First-principles data

compound & symmetry & system & method & remark & isotropic ¹¹B hyperfine coupling constant [MHz] & A_dip(¹¹B) (A∥ = A_iso + 2A_dip) [MHz] & C_Q(¹¹B) [MHz] & spin-up minus spin-down electron count in the atom's Voronoi cell [electrons] \\
\hline
h-BN & P6_3/mmc & Si_{B}-O_{N} complex, at the measured lattice, charge -1, spin 1/2, about C1 symmetry, nucleus: B with 3 N at 1.43 to 1.47 Å, 2.87 Å from the atom with the most spin & PBEsol on HSE06 geometries & this charge is never the stable one & 7.65 & 0.68 & 3.35 & 0.007 \\